{"compound": "amorphous InZnO_x (In/Zn = 5/1)", "system": "O atom (bonded to 3 In at 2.02 to 2.07 Å), defect-free, quenched sample 3", "method": "LAK on r2SCAN geometries", "remark": "such values missed their lab check; a learned potential made the glass", "NQCC C_Q for ¹⁷O [MHz]": 4.32}
{"compound": "a-In–Ga–Zn–O with cation ratio In:Ga:Zn = 3:1:1", "system": "O atom (bonded to 1 In and 2 Ga at 1.81 to 2.11 Å), defect-free, quenched sample 6", "method": "LAK on r2SCAN geometries", "remark": "such values missed their lab check; a learned potential made the glass", "NQCC C_Q for ¹⁷O [MHz]": 5.05}
{"compound": "amorphous In-Ga oxide (In:Ga = 1:1)", "system": "O atom (bonded to 2 In and 2 Ga; 3.53 Å from the defect) at two interstitial H from a split H2 (charge 0; as one H on metal and a hydroxyl; the metals nearest to either H are In at 1.8 Å, Ga at 2.3 Å, In at 2.7 Å, In at 2.7 Å and In at 2.8 Å)", "method": "LAK on r2SCAN geometries", "remark": "such values missed their lab check; a learned potential made the glass", "NQCC C_Q for ¹⁷O [MHz]": 2.77}
{"compound": "amorphous GaZnO_x (Ga/Zn = 2/1)", "system": "O atom (neighbours Ga at 1.83 Å (which has 5 O), Ga at 1.92 Å (4 O), Zn at 1.99 Å (5 O); 2.48 Å from the defect) at interstitial H (charge -1; as H on metal; nearest metals Ga at 1.7 Å, Ga at 1.8 Å, Zn at 2.7 Å, Zn at 3.0 Å and Ga at 3.1 Å)", "method": "LAK on r2SCAN geometries", "remark": "such values missed their lab check; a learned potential made the glass; usually not the lowest form at this charge", "NQCC C_Q for ¹⁷O [MHz]": 4.51, "electric field gradient asymmetry parameter": 0.29}
{"compound": "a-In–Ga–Zn–O with cation ratio In:Ga:Zn = 1:4:1", "system": "O atom (bonded to 2 Ga and 1 Zn; to 3 Ga without the defect; 1.68 Å from the defect) at an O vacancy holding one H (charge -1; as H on metal; the missing O was bonded to 2 Ga; nearest metals Ga at 1.9 Å, Ga at 2.3 Å, Zn at 2.6 Å, Ga at 2.9 Å and Zn at 3.0 Å)", "method": "LAK on r2SCAN geometries", "remark": "such values missed their lab check; a learned potential made the glass; metals trap two of the electrons, and in HSE06 such forms are almost never as stable as charge +1", "NQCC C_Q for ¹⁷O [MHz]": 4.66}
{"compound": "amorphous GaZnO_x (Ga/Zn = 1/1)", "system": "O atom (bonded to 2 Ga and 1 Zn; 3.84 Å from the defect) at an O vacancy with one H 3.9 Å away (charge -1; as H on metal; the missing O was bonded to 3 Ga; the metals nearest to the vacant site are Ga at 1.3 Å, Ga at 1.5 Å, Zn at 1.8 Å, Zn at 3.2 Å and Zn at 3.3 Å)", "method": "LAK on r2SCAN geometries", "remark": "such values missed their lab check; a learned potential made the glass; metals trap two of the electrons", "NQCC C_Q for ¹⁷O [MHz]": 4.57}
{"compound": "amorphous In-Zn oxide (In:Zn = 1:3)", "system": "O atom (bonded to 2 In and 2 Zn; 2.99 Å from the defect) at an O vacancy (charge +2; the missing O was bonded to 1 In and 3 Zn; nearest metals Zn at 2.2 Å, Zn at 2.4 Å, Zn at 2.4 Å, In at 2.6 Å and Zn at 3.1 Å)", "method": "LAK on r2SCAN geometries", "remark": "such values missed their lab check; a learned potential made the glass", "NQCC C_Q for ¹⁷O [MHz]": -2.66}
{"compound": "amorphous In-Zn oxide (In:Zn = 1:2)", "system": "O atom (bonded to 1 In and 3 Zn; 2.70 Å from the defect) at an O vacancy with one H 3.9 Å away (charge -1; as H on metal; the missing O was bonded to 1 In and 3 Zn; the metals nearest to the vacant site are In at 1.7 Å, Zn at 1.8 Å, In at 2.4 Å, In at 2.5 Å and Zn at 3.2 Å)", "method": "LAK on r2SCAN geometries", "remark": "such values missed their lab check; a learned potential made the glass; it may ionize in a larger cell; metals trap two of the electrons, and in HSE06 such forms are almost never as stable as charge +1; includes a lasting rearrangement of the glass", "NQCC C_Q for ¹⁷O [MHz]": -1.94}
{"compound": "a-In–Ga–Zn–O with cation ratio In:Ga:Zn = 1:2:1", "system": "O atom (bonded to 3 Ga and 1 Zn; 2.93 Å from the defect) at an O vacancy holding one H (charge +1; as H on metal; the missing O was bonded to 1 In and 2 Ga; nearest metals Ga at 1.8 Å, In at 2.3 Å, Zn at 2.8 Å, Zn at 2.8 Å and Zn at 3.1 Å)", "method": "DFT-r2SCAN", "remark": "such values missed their lab check; a learned potential made the glass", "NQCC C_Q for ¹⁷O [MHz]": -2.17, "electric field gradient asymmetry parameter": 0.55}
{"compound": "amorphous InZnO_x (In/Zn = 1/5)", "system": "O atom (bonded to 1 In and 3 Zn at 1.97 to 2.10 Å), defect-free, quenched sample 6", "method": "r2SCAN with semicore states", "remark": "such values missed their lab check; a learned potential made the glass", "NQCC C_Q for ¹⁷O [MHz]": 2.57}
{"compound": "amorphous GaZnO_x (Ga/Zn = 1/2)", "system": "O atom (bonded to 2 Ga and 1 Zn; 2.89 Å from the defect) at interstitial H (charge -1; as a hydroxyl; nearest metals Ga at 2.4 Å, Zn at 2.5 Å, Zn at 2.5 Å, Zn at 2.7 Å and Zn at 2.7 Å)", "method": "DFT-r2SCAN", "remark": "such values missed their lab check; a learned potential made the glass; metals trap two of the electrons, and in HSE06 such forms are almost never as stable as charge +1; includes a lasting rearrangement of the glass", "NQCC C_Q for ¹⁷O [MHz]": 2.54, "electric field gradient asymmetry parameter": 0.55}
{"compound": "amorphous InGaO_x (In/Ga = 2/1)", "system": "O atom (bonded to 3 In and 1 Ga at 1.82 to 2.47 Å), defect-free, quenched sample 7", "method": "r2SCAN with semicore states", "remark": "such values missed their lab check; a learned potential made the glass", "NQCC C_Q for ¹⁷O [MHz]": -3.43}
{"compound": "amorphous GaZnO_x (Ga/Zn = 5/1)", "system": "O atom (bonded to 3 Ga; 2.70 Å from the defect) at an O vacancy holding two H (charge +2; as one H on metal and a hydroxyl; the missing O was bonded to 3 Ga; nearest metals Ga at 1.8 Å, Ga at 2.0 Å, Ga at 2.2 Å, Ga at 3.1 Å and Zn at 3.6 Å)", "method": "HSE06 on r2SCAN geometries", "remark": "such values missed their lab check; a learned potential made the glass", "NQCC C_Q for ¹⁷O [MHz]": 4.98}
{"compound": "a-In–Ga–Zn–O with cation ratio In:Ga:Zn = 2:3:1", "system": "O atom (bonded to 1 In and 2 Ga; 2.70 Å from the defect) at an O vacancy holding one H (charge +1; as H on metal; the missing O was bonded to 2 In and 2 Ga; nearest metals Ga at 1.9 Å, Ga at 2.4 Å, In at 2.4 Å, In at 2.8 Å and In at 3.4 Å)", "method": "LAK on r2SCAN geometries", "remark": "such values missed their lab check; a learned potential made the glass", "NQCC C_Q for ¹⁷O [MHz]": 4.60}
{"compound": "amorphous InZnO_x (In/Zn = 1/1)", "system": "O atom (bonded to 2 In and 2 Zn; 3.67 Å from the defect) at an O vacancy (charge +2; the missing O was bonded to 1 In and 3 Zn; nearest metals In at 1.9 Å, Zn at 2.2 Å, Zn at 2.6 Å, Zn at 3.0 Å and Zn at 3.3 Å)", "method": "HSE06 on r2SCAN geometries", "remark": "such values missed their lab check; a learned potential made the glass; includes a lasting rearrangement of the glass", "NQCC C_Q for ¹⁷O [MHz]": -3.91}
{"compound": "amorphous In2O3", "system": "O atom (bonded to 4 In; 3.06 Å from the defect) at an O vacancy holding one H (charge +1; as H on metal; the missing O was bonded to 4 In; nearest metals In at 2.0 Å, In at 2.1 Å, In at 2.2 Å, In at 2.9 Å and In at 3.5 Å)", "method": "LAK on r2SCAN geometries", "remark": "such values missed their lab check; a learned potential made the glass", "NQCC C_Q for ¹⁷O [MHz]": 1.68}
{"compound": "a-In–Ga–Zn–O with cation ratio In:Ga:Zn = 1:3:2", "system": "O atom (neighbours Ga at 1.78 Å (which has 3 O), Zn at 2.01 Å (5 O), In at 2.12 Å (5 O); 2.69 Å from the defect) at an O vacancy holding one H (charge +1; as H on metal; the missing O was bonded to 2 Ga and 1 Zn; nearest metals Ga at 1.8 Å, Ga at 1.9 Å, Zn at 2.2 Å, Ga at 2.9 Å and Zn at 3.4 Å)", "method": "DFT-r2SCAN", "remark": "such values missed their lab check; a learned potential made the glass", "NQCC C_Q for ¹⁷O [MHz]": 4.69, "electric field gradient asymmetry parameter": 0.89}
{"compound": "amorphous InGaO_x (In/Ga = 1/2)", "system": "O atom (bonded to 1 In and 2 Ga; 2.80 Å from the defect) at an O vacancy holding two H (charge 0; as two H on metals; the missing O was bonded to 3 Ga; nearest metals Ga at 1.9 Å, Ga at 2.3 Å, Ga at 2.4 Å, Ga at 2.9 Å and Ga at 3.0 Å)", "method": "DFT-r2SCAN", "remark": "such values missed their lab check; a learned potential made the glass", "NQCC C_Q for ¹⁷O [MHz]": 5.31, "electric field gradient asymmetry parameter": 0.38}
{"compound": "a-In–Ga–Zn–O with cation ratio In:Ga:Zn = 1:3:6", "system": "O atom (bonded to 1 In, 1 Ga and 1 Zn; 3.52 Å from the defect) at interstitial H (charge -1; as H on metal; nearest metals Zn at 1.7 Å, Ga at 1.9 Å, Ga at 2.8 Å, In at 2.8 Å and Zn at 2.9 Å)", "method": "DFT-r2SCAN", "remark": "such values missed their lab check; a learned potential made the glass; usually not the lowest form at this charge", "NQCC C_Q for ¹⁷O [MHz]": 4.58, "electric field gradient asymmetry parameter": 0.14}
{"compound": "amorphous Ga-Zn oxide (Ga:Zn = 1:5)", "system": "O atom (bonded to 1 Ga and 3 Zn at 1.84 to 2.32 Å), defect-free, quenched sample 3", "method": "r2SCAN with semicore states", "remark": "such values missed their lab check; a learned potential made the glass", "NQCC C_Q for ¹⁷O [MHz]": 4.27}
{"compound": "amorphous In-Ga oxide (In:Ga = 1:5)", "system": "O atom (bonded to 1 In and 2 Ga; 2.56 Å from the defect) at an O vacancy (charge +2; the missing O was bonded to 3 Ga; nearest metals Ga at 2.1 Å, Ga at 2.3 Å, Ga at 2.7 Å, Ga at 2.7 Å and Ga at 3.8 Å)", "method": "DFT-r2SCAN", "remark": "such values missed their lab check; a learned potential made the glass", "NQCC C_Q for ¹⁷O [MHz]": 5.60, "electric field gradient asymmetry parameter": 0.27}
{"compound": "amorphous InGaZnO4", "system": "O atom (bonded to 2 In and 1 Zn; 2.73 Å from the defect) at an O vacancy holding one H (charge -1; as H on metal; the missing O was bonded to 1 Ga and 3 Zn; nearest metals Zn at 1.6 Å, Zn at 1.8 Å, Ga at 1.9 Å, Zn at 2.0 Å and In at 3.4 Å)", "method": "DFT-r2SCAN", "remark": "such values missed their lab check; a learned potential made the glass; metals trap two of the electrons, and in HSE06 such forms are almost never as stable as charge +1", "NQCC C_Q for ¹⁷O [MHz]": 5.10, "electric field gradient asymmetry parameter": 0.50}
{"compound": "a-In–Ga–Zn–O with cation ratio In:Ga:Zn = 5:1:3", "system": "O atom (bonded to 2 In and 1 Zn; to 2 In and 2 Zn without the defect; 1.32 Å from the defect) at interstitial H (charge -1; as a hydroxyl; nearest metals Ga at 2.3 Å, Zn at 2.4 Å, In at 2.7 Å, Zn at 2.8 Å and In at 2.9 Å)", "method": "HSE06 on r2SCAN geometries", "remark": "such values missed their lab check; a learned potential made the glass; it may ionize in a larger cell; metals trap two of the electrons, and in HSE06 such forms are almost never as stable as charge +1; includes a lasting rearrangement of the glass", "NQCC C_Q for ¹⁷O [MHz]": -3.22}
{"compound": "amorphous InZnO_x (In/Zn = 2/1)", "system": "O atom (bonded to 3 In at 2.04 to 2.17 Å), defect-free, quenched sample 4", "method": "r2SCAN with semicore states", "remark": "such values missed their lab check; a learned potential made the glass", "NQCC C_Q for ¹⁷O [MHz]": 4.09}
{"compound": "a-In–Ga–Zn–O with cation ratio In:Ga:Zn = 3:2:1", "system": "O atom (bonded to 1 In, 1 Ga and 1 Zn; 3.69 Å from the defect) at an O vacancy holding two H (charge 0; as two H on metals; the missing O was bonded to 1 In, 1 Ga and 1 Zn; nearest metals Ga at 1.8 Å, Zn at 1.9 Å, In at 2.2 Å, Ga at 3.2 Å and Ga at 3.5 Å)", "method": "LAK on r2SCAN geometries", "remark": "such values missed their lab check; a learned potential made the glass", "NQCC C_Q for ¹⁷O [MHz]": 4.49}
{"compound": "a-In–Ga–Zn–O with cation ratio In:Ga:Zn = 5:1:6", "system": "O atom (bonded to 3 In and 1 Ga at 1.87 to 2.43 Å), defect-free, quenched sample 7", "method": "r2SCAN with semicore states", "remark": "such values missed their lab check; a learned potential made the glass", "NQCC C_Q for ¹⁷O [MHz]": -3.69}
{"compound": "amorphous In-Ga-Zn oxide (In:Ga:Zn = 2:1:3)", "system": "O atom (bonded to 1 Ga and 3 Zn; 3.51 Å from the defect) at interstitial H (charge -1; as H on metal; nearest metals Zn at 1.5 Å, Zn at 1.8 Å, Zn at 1.9 Å, Zn at 2.9 Å and Zn at 3.4 Å)", "method": "LAK on r2SCAN geometries", "remark": "such values missed their lab check; a learned potential made the glass; usually not the lowest form at this charge; includes a lasting rearrangement of the glass", "NQCC C_Q for ¹⁷O [MHz]": -2.52}
{"compound": "amorphous Ga2O3", "system": "O atom (bonded to 3 Ga; 2.92 Å from the defect) at an O vacancy (charge +2; the missing O was bonded to 3 Ga; nearest metals Ga at 1.4 Å, Ga at 2.0 Å, Ga at 2.3 Å, Ga at 2.7 Å and Ga at 3.3 Å)", "method": "DFT-r2SCAN", "remark": "such values missed their lab check; a learned potential made the glass", "NQCC C_Q for ¹⁷O [MHz]": 5.21, "electric field gradient asymmetry parameter": 0.25}